When non-crystalline GeTeS (atomic ratio Ge:Te:S = 14:64:22) is calculated with r2SCAN with HSE06's shift (remark: a learned potential made the glass; this method failed a lab check: Tauc gap, between like materials), the calculated Tauc gap energy ET is 0.816 eV.
When non-crystalline Hf22Nb5.5Si4.9O67.6 is calculated with r2SCAN with HSE06's shift (remark: a learned potential made the glass), the calculated Tauc gap energy ET is 4.54 eV and the refractive index n at λ = 633 nm is 2.022.
When non-crystalline Hf4Te29.3O66.7 is calculated with r2SCAN with HSE06's shift (remark: a learned potential made the glass), the calculated Tauc gap energy ET is 3.57 eV and the refractive index n at λ = 633 nm is 2.175.
When amorphous Zr63Hf22La15 oxide is calculated with r2SCAN with HSE06's shift (remark: a learned potential made the glass), the calculated Tauc gap energy ET is 5.19 eV and the refractive index n at λ = 633 nm is 2.137.